Crystal, Symmetry, Case, Functional, Remark, Result
gaseous BClBr, -, name: bromochloroboron, CCSD(T)//ωB97X-D3(BJ), not checked against measurements, vertical ionization energy 8.56 eV; vertical electron affinity 0.84 eV; adiabatic electron affinity 1.58 eV; anion vertical detachment energy 2.42 eV
Al2O3-covered GaN(0001), -, O atom (bonded to 3 Al at 1.71 to 1.93 Å; 3.0 Å from the defect's centre; 2.9 Å into the amorphous Al2O3 from the interface at the N face (000-1) of GaN) at interstitial H (charge -1; 5.0 Å into the amorphous Al2O3 from the interface at the N face (000-1) of GaN) in a stack, PBEsol ΔSCF on HSE06 geometries, atoms' shifts narrowly missed their lab check; one small model of the interface; the glass has partly ordered, core-level O 1s binding-energy shift (relative to the same atom without the defect) -0.26 eV; initial-state part of the O 1s shift (relative to the same atom without the defect) -0.27 eV; final-state (screening) part of the O 1s shift (relative to the same atom without the defect) 0.01 eV
monoclinic Hf0.75Zr0.25O2 (P21/c) with uncompensated O vacancies on 3.12% of O sites, -, "stress-free, one quasi-random Hf24Zr8O62 cell", r2SCAN+rVV10, -, density 9.091 g/cm³; effective polar phonon frequency 351 cm-1
β-Si3N4(0001) with 6.0 NH2/nm² and 6.0 NH/nm², -, "band of the rock of NH2 bonded to Si (3 modes per cell) at the reacting site after the step N-H* + Hf(MeCp)2Me(OMe) → N-Hf(MeCp)2(OMe)* + CH4, 1.5 nm² cell", GGA-PBEsol, "not checked against measurements; the product may have lower forms; rough, from few k-points", "infrared intensity (per cell, summed over both in-plane directions) 190 km/mol"
free-standing (10-11) film of 3 cation layers cut from hexagonal (P-3m1) La2O3, -, "indexed on a 3.9 × 3.9 × 6.1 Å cell, bare", one-shot HSE06 on r2SCAN+rVV10 orbitals and geometries, "not checked against measurements; the film left that phase as it relaxed, and what it became depends on the search", "excess energy per surface area (mean of both faces, relative to the crystal) 1.053 J/m²; energy relative to the bulk hexagonal (P-3m1) phase 599.5 meV per cation"
gaseous B(OiPr)3, -, -, PBE0-D3(BJ), -, dipole moment 0.06 D; HOMO energy -7.90 eV; calculated HOMO-LUMO gap 7.71 eV; zero-point energy 793.7 kJ/mol; standard entropy at 298 K 528 J/(mol K); harmonic wavenumber of the strongest infrared band 1442 cm-1
Cl on O's site in amorphous Ga-Zn oxide (Ga:Zn = 1:1), -, "at an O site originally bonded to Ga at 1.79 Å, Zn at 1.90 Å, Zn at 1.95 Å, Fermi level at the conduction band minimum, against ½Cl2 and ½O2", DD-PBE0, "a learned potential made the glass; not checked against measurements; one site in one model; the ion has left its site, so it's more like an interstitial near a neutral vacancy", formation energy (charge -1) 1.21 eV
orthorhombic Al3Ni, Pnma, Ni_Al-V_Al pair, GGA-PBEsol, the same calculation in r2SCAN missed its lab check on diffusion in compounds; its lowest form is Ni vacancy plus 2 × Ni on Al's site; a lower path may exist, "saddle-point energy relative to the unreconstructed defect (along b) 0.99 eV; migration barrier (along c) 1.26 eV; activation energy of diffusion, formation plus migration (along c, stoichiometric crystal at 300 °C) 3.60 eV; migration barrier counted from the lowest metastable state on its path (along c) 0.82 eV; saddle-point energy relative to the unreconstructed defect (along c) 1.01 eV"
isolated neutral Ru–I diatomic system, -, "lowest electronic state found, relative to the separate atoms", scalar-relativistic PBE0, not checked against measurements, interaction energy (0.8 Å apart) 651.2 eV; interaction energy (0.9 Å apart) 411.5 eV; interaction energy (1 Å apart) 266.8 eV; interaction energy (1.1 Å apart) 174.5 eV; interaction energy (1.2 Å apart) 113.7 eV; interaction energy (1.3 Å apart) 73.78 eV
pristine monoclinic HfO2(-111), -, "one impact of a neutral 25 eV Ar atom, incident along the normal, aimed at a point 0.1 Å from the highest atom, which is O, on a line that passes 0.10 Å from O at the top and 1.82 Å from Hf 0.9 Å below the top, slab at 0 K, depths below the host's highest atom, negative above it", r2SCAN molecular dynamics, "one trajectory, not a mean", kinetic energy of the slab (at 1.2 fs) 0.00 eV; kinetic energy of the slab (at 7.1 fs) 0.00 eV; kinetic energy of the slab (at 13.1 fs) 0.07 eV; kinetic energy of the slab (at 19.7 fs) 2.65 eV; kinetic energy of the slab (at 21.3 fs) 4.37 eV; kinetic energy of the slab (at 35.2 fs) 9.72 eV
quartz (O2Si), P3221, "H at an interstitial site neighboring P incorporated on the Si sublattice, charge 0, atom: O with 1 Si at 1.61 Å and 1 P at 1.67 Å, 1.7 Å from the defect", r²SCAN, -, Bader charge of O (ground state) -1.57 e; change in the Bader charge of O (from the perfect crystal) 0.05 e
bare MgO(100), -, "surface O atom (bonded to 5 Mg, and to Si of the adsorbate; 0.1 Å above the adsorbate-free surface's top heavy atom) beside reacted trisilylamine (rearranged), coverage 0.71 per nm²", r2SCAN ΔSCF on r2SCAN+rVV10 geometries, "its lab check passed, but had no case like this; other products may be lower", "core-level O 1s binding energy (from the vacuum level of the adsorbate-free surface, calibrated to one measured line) 534.22 eV; core-level O 1s binding-energy shift (relative to the substrate's own line) 0.35 eV; initial-state part of the O 1s shift (relative to the substrate's own line) 0.56 eV; final-state (screening) part of the O 1s shift (relative to the substrate's own line) -0.21 eV"
SiBr3I on the Mo/Si-terminated (110) surface of tetragonal MoSi2, -, -, optB88-vdW//rev-vdW-DF2, the same calculation in rev-vdW-DF2 missed its lab check on binding energies, harmonic free energy of adsorption at 10 Pa (200 °C) -1.46 eV; harmonic free energy of adsorption at 10 Pa (300 °C) -1.19 eV; harmonic free energy of adsorption at 10 Pa (400 °C) -0.93 eV
melt-quenched amorphous InGaZnO4 (quench rate 270 K/ps), -, "O atom (bonded to 2 In, 1 Ga and 1 Zn; 3.76 Å from the defect) at an O vacancy holding two H (charge +2; as one H on metal and a hydroxyl; the missing O was bonded to 2 Ga and 1 Zn; nearest metals Ga at 1.8 Å, Zn at 1.9 Å, Ga at 2.4 Å, In at 2.8 Å and Zn at 3.6 Å)", r²SCAN, "not checked against measurements; a learned potential made the glass; includes a lasting rearrangement of the glass; without the cell's charged background, about 0.2 eV higher per unit of positive charge; with the core hole its sign may differ", initial-state O 1s binding-energy shift (relative to its element's mean in the defect-free film) 0.63 eV; initial-state O 1s binding-energy shift (relative to the same atom without the defect) 0.07 eV
the gas-phase dissociation SnClI2 → SnI2 + Cl, -, -, CCSD(T)//ωB97X-D3(BJ), not checked against measurements, bond dissociation energy at 0 K 2.05 eV
"ZrO2(-111) (monoclinic, fluorinated surface, 18.0 F/nm²)", -, "reaction Zr(acac)* + 3 F* → Zr vacancy + ZrF3(acac)(g) at a top Zr atom (originally bonded to already come out onto the surface, 6.4 Å from its site, and has 6 F), in a rebuilt form of the surface, 1.33 nm² cell", rev-vdW-DF2//r2SCAN+rVV10, "not checked against measurements; includes a rearrangement of the surface; the surface has many rebuilt forms, and lower ones may exist; the surface is metastable, as it has a lower form", desorption energy of the etch product 2.63 eV
amorphous InGaZnO_x (In/Ga/Zn molar ratio 10/1/1), -, "O atom (bonded to 4 In; 3.83 Å from the defect) at interstitial H (charge -1; as a hydroxyl; nearest metals Ga at 2.4 Å, In at 2.8 Å, In at 3.0 Å, In at 3.1 Å and In at 3.1 Å)", r²SCAN, "such values missed their lab check; a learned potential made the glass; metals trap two of the electrons, and in HSE06 such forms are almost never as stable as charge +1; includes a lasting rearrangement of the glass", quadrupole coupling C_Q of ¹⁷O 2.29 MHz; field-gradient asymmetry η 0.73
W(100) without adsorbates, -, "one impact of a neutral 15 eV He atom, incident along the normal, on a line that passes 1.16 Å from W at the top and 1.63 Å from W at the top, slab at 0 K, depths below the host's highest atom, negative above it", r2SCAN molecular dynamics, "one trajectory, not a mean", kinetic energy of the slab (at 58.7 fs) 3.22 eV; kinetic energy of the slab (at 103.3 fs) 2.31 eV; kinetic energy of the slab (at 145.3 fs) 2.07 eV
P substituting for Si at the Σ11 (113)[1-10] symmetric tilt grain boundary in fluorite CoSi2, -, 1.07 solute atoms per nm², GGA-PBEsol, not checked against measurements, segregation energy from the same sort of site in bulk CoSi2 (negative if bound) (most stable site) -0.25 eV
the aqueous cleavage of the Si-N bond of Si(NH2)F2-N(SiH3)2 (a cluster model of silicon nitride) by HF, -, "3 further explicit waters, etchant at 1 mol/L, associative path", r2SCAN-D4/SMD//B3LYP-D4, this method missed its lab check; ωB97M-V's Si-N barriers are far below those from measured etch rates, "Gibbs energy barrier at 25 °C (largest rise from the reactants or any minimum reached first) 30.8 kJ/mol; log10 of the Eyring rate per bond in s⁻¹ (25 °C, 1 mol/L of etchant) 7.4"
"Ti-doped m-ZrO2 (P21/c), 6.25 cat% Ti", -, "clamped to the polar phase's (001) plane at +2% biaxial strain, in its own lowest orientation, one quasi-random Zr30Ti2O64 cell", r2SCAN+rVV10, -, mean Born effective charge of Ti 5.19 e; mean Born effective charge of Zr 5.32 e; mean Born effective charge of O -2.66 e
flake-C13 adsorbed on Ru(0001), -, "flake-C13: three fused rings of six bare carbon atoms, around one that they share", RPBE//rev-vdW-DF2, the same calculation in rev-vdW-DF2 missed its lab check, formation energy (against CH4(g) and H2(g)) 24.24 eV
rhombohedral Ca2GePd3, R-3m, -, RPBE + Boltzmann transport, the same calculation in r2SCAN missed its lab check, phonon-limited resistivity at 295 K (along a) 19.6 μΩ cm; phonon-limited resistivity at 295 K (along c) 9.54 μΩ cm; phonon-limited resistivity at 295 K (averaged over directions) 14.5 μΩ cm
hydroxylated bixbyite Y2O3(111) (3.1 bridging OH per nm²) with adsorbed MoF6, -, "coverage 0.52 per nm², intact", r2SCAN+rVV10, a bond of the surface opens, shortest bond from adsorbate F to surface Y 2.39 Å; shortest bond from adsorbate Mo to surface O 1.71 Å; largest change in Mo-F bond length on adsorption 0.280 Å